Simulation summary

Crystal & Space group & Case & Theory & Remark & Result \\
\hline
NbWTeS$_{3}$ & - & sheet & PBE & doubtful & density of states within about 0.4 eV of the Fermi level 0.496 states/eV per atom \\
rhombohedral Cr$_{2}$Se$_{3}$ & - & Sn$_{Cr}$ (site 1 of 3), x_Sn = 25% & PBEsol+SOC & - & density of states within about 0.4 eV of the Fermi level 0.320 states/eV per atom; net spin moment of the cell 8.682 μB; largest spin moment on one atom 2.883 μB \\
ordered Zr$_{0.4}$Ti$_{0.6}$N & R-3m & O$_{N}$ (next to 6 Ti), x_O = 20% & PBE & - & density of states within about 0.4 eV of the Fermi level 0.468 states/eV per atom \\
PtSSe & P3m1 & N$_{S}$ (site 4 of 4), x_N = 25% & LDA & - & density of states within about 0.4 eV of the Fermi level 0.271 states/eV per atom \\
ordered Hf$_{0.75}$Zr$_{0.25}$N & Imm2 & Pb$_{Hf}$ (site 1 of 2), x_Pb = 8.33% & LDA & - & density of states within about 0.4 eV of the Fermi level 0.253 states/eV per atom \\
Ni4Pt2GeSi5 & Pm & - & LDA & - & density of states within about 0.4 eV of the Fermi level 0.289 states/eV per atom \\
Au$_{5}$CuSn$_{6}$ & C2/m & - & r2SCAN & - & density of states within about 0.4 eV of the Fermi level 0.372 states/eV per atom \\
MgSnAs$_{2}$ & R3m & - & PBE & doubtful & density of states within about 0.4 eV of the Fermi level 0.113 states/eV per atom \\
TaWN$_{2}$ & P-6m2 & O$_{N}$, x_O = 25% & WC+SOC & - & density of states within about 0.4 eV of the Fermi level 0.308 states/eV per atom \\
Al$_{3}$N$_{2}$P & P3m1 & C$_{N}$ (site 4 of 4), x_C = 25% & PBE & - & density of states within about 0.4 eV of the Fermi level 0.122 states/eV per atom \\
rutile-type RuO$_{2}$ & - & neutral C$_{i}$, 24-atom supercell & r2SCAN & - & density of states within about 0.4 eV of the Fermi level 0.454 states/eV per atom \\
WHfS$_{2}$Te$_{2}$ & P-6m2 & Bi$_{Te}$, substitution level 1/8 & PBE+D3(BJ) & - & density of states within about 0.4 eV of the Fermi level 0.475 states/eV per atom \\
ordered Au$_{2}$PbAs$_{1.5}$Sb$_{0.5}$ & Cm & - & PBEsol & - & density of states within about 0.4 eV of the Fermi level 0.385 states/eV per atom \\
ordered In$_{1.5}$Al$_{1.5}$N$_{2}$P & P3m1 & Ge$_{Al}$ (next to 3 N), x_Ge = 11.1% & LDA & - & density of states within about 0.4 eV of the Fermi level 0.091 states/eV per atom \\
Nb$_{2}$AlC MAX phase & P6$_{3}$/mmc & - & PBE & - & density of states within about 0.4 eV of the Fermi level 0.370 states/eV per atom \\
A15 Nb3Pb & Pm-3n & - & PBEsol & - & density of states within about 0.4 eV of the Fermi level 1.148 states/eV per atom \\